Computed values

Crystal  Space group  System  Functional  Remark  Result
ZrSnPtS6 (zirconium tin platinum sulfide)  P3m1  substitutional Sb impurity at the S site (site 2 of 6), 1 in 24  DFT (LDA)  doubtful  net μ_spin per cell 0.016 Bohr magnetons; maximum local spin moment 0.005 Bohr magnetons
BaLa2RuO6 (barium lanthanum ruthenium oxide)  R-3  substitutional Lu impurity at the La site, 1 in 8  N12  -  net μ_spin per cell 7.998 Bohr magnetons; maximum local spin moment 1.429 Bohr magnetons
NaSrVF6 (sodium strontium vanadium fluoride)  P312  neutral vanadium self-interstitial, 27-atom cell  r2SCAN+D3(BJ)-ATM  -  net μ_spin per cell 11 Bohr magnetons; maximum local spin moment 2.439 Bohr magnetons
magnesium indium selenide  P-42m  substitutional As impurity at the Se site, 1 in 16  DFT (LDA)  -  net μ_spin per cell 1 Bohr magnetons; maximum local spin moment 0.275 Bohr magnetons
DyFe4Cu3O12 (dysprosium iron copper oxide)  Im-3  neutral missing Fe atom, 40-atom cell  DFT-HSE06  -  net μ_spin per cell 20 Bohr magnetons
Cr3PtN  Pm-3m  S substituting for N, 1 in 8  DFT-PBEsol  doubtful: the cells may be in different spin or electronic states, so their differences needn't come from the stated change  net μ_spin per cell 3.649 Bohr magnetons
NiBi2F8 (nickel bismuth fluoride)  -  substitutional Hf impurity at the Bi site in a sheet, 1 in 6  LDA+U  not the ground state  net μ_spin per cell 5 Bohr magnetons; maximum local spin moment 1.591 Bohr magnetons
Ba3InSe4Cl  I4/mcm  neutral missing Ba atom (9-fold site), 36-atom cell  DFT-HSE06  doubtful  net μ_spin per cell 2 Bohr magnetons
BTO  C2221  substitutional Li impurity at the Ti site (site 1 of 2), 1 in 6  DFT-r2SCAN  -  net μ_spin per cell 3 Bohr magnetons; maximum local spin moment 0.525 Bohr magnetons
W6PCl17  Imm2  neutral missing Cl atom (site 3 of 8), 24-atom cell  SOGGA11  doubtful  net μ_spin per cell 0.490 Bohr magnetons; maximum local spin moment 0.086 Bohr magnetons
SiO2  I41/amd  N substituting for O (site 1 of 3), 6.25% N  SCAN+rVV10  -  net μ_spin per cell 1 Bohr magnetons; maximum local spin moment 0.596 Bohr magnetons
Sn4Ge4S3Se5  Pm  substitutional Sb impurity at the Se site (site 4 of 5), 1 in 10  DD-RSH-CAM  doubtful  net μ_spin per cell 0.250 Bohr magnetons; maximum local spin moment 0.047 Bohr magnetons
ZnMnSiO5  P-1  neutral Mn antisite on the Zn site, 32-atom cell  PBEsol+U  not the ground state  net μ_spin per cell 17 Bohr magnetons; maximum local spin moment 4.581 Bohr magnetons
silver indium diselenide  R-3m  substitutional Mn impurity at the Ag site, 25% Mn  MS-B86bl  doubtful: the moment doesn't fit the electron count, so bands are partly filled on this k-mesh  net μ_spin per cell 5.002 Bohr magnetons; maximum local spin moment 4.433 Bohr magnetons
CsGeO6I  P312  neutral H at an interstitial site, 27-atom cell  TASK  -  net μ_spin per cell 1 Bohr magnetons; maximum local spin moment 0.178 Bohr magnetons
quicklime  -  substitutional Br impurity at the O site, 1 in 16  DFT-PBEsol  doubtful: the moment doesn't fit the electron count, so bands are partly filled on this k-mesh  net μ_spin per cell 0.763 Bohr magnetons; maximum local spin moment 0.022 Bohr magnetons